{"compound": "Zn2HgCdS4", "space_group": "Cm, No. 8", "system": "+0.75% uniaxial strain along [010]", "method": "r2SCAN", "elastic strain energy [meV atom⁻¹]": 0.253, "uniaxial stress (+ tensile, − compressive) [GPa]": 0.481}
{"compound": "K2YO6I", "space_group": "Fm-3m", "system": "+1% biaxial strain in the (001) plane", "method": "rVV10", "elastic strain energy [meV atom⁻¹]": 2.471, "mean in-plane stress (negative in compression) [GPa]": 2.679}
{"compound": "wurtzite ZnO", "space_group": "P63mc", "system": "+1.5% shear strain between [1-100] and [11-20]", "method": "Tersoff (force field)", "elastic strain energy [meV atom⁻¹]": 0.392, "shear stress component [GPa]": 0.704}
{"compound": "AuLiCuPSe4", "space_group": "I-4", "system": "+0.5% uniaxial strain along [001]", "method": "r2SCAN+SOC", "elastic strain energy [meV atom⁻¹]": 0.052, "uniaxial stress (+ tensile, − compressive) [GPa]": 0.147}